Simulation summary

formula  symmetry  method  remark  energy of mixing ΔE$_{mix}$ (reference states: BaSrTi$_{2}$O$_{6}$ and BaSrHf$_{2}$O$_{6}$, both in space group P4/mmm) [meV atom⁻¹]
BaSrHfTiO$_{6}$  Pmmm  SevenNet-0 (machine-learned potential)  doubtful: the cell and its end members may not have kept one structure  10.43